DFT results

crystal  system  theory  remark  result
amorphous HfO2 with 6.7 OH per nm²  reaction O-H* + HfCp(NMe2)3 → O-Hf(NMe2)3* + CpH (HfCp(NMe2)3 = (cyclopentadienyl)tris(dimethylamido)hafnium), 1.19 nm² cell  r2SCAN+rVV10  one patch of a glass that a learned potential made; other bonds change too  newly formed Hf-O bond length in the product 1.93 angstrom
α-cristobalite SiO2(101) with 4.9 single silanols per nm²  reaction Ge-O-H* + HfCl4 → Ge-O-HfCl3* + HCl (next cycle's ligand exchange; following O-H* + GeCl4 → O-GeCl3* + HCl and then O-GeCl3* + H2O → O-GeCl2(OH)* + HCl and then O-GeCl2(OH)* + H2O → O-GeCl(OH)2* + HCl and then O-GeCl(OH)2* + H2O → O-Ge(OH)3* + HCl; the grafted Ge is bonded to one O of the surface), 1.63 nm² cell  r2SCAN+rVV10  -  new Hf-O bond length in the product 1.92 angstrom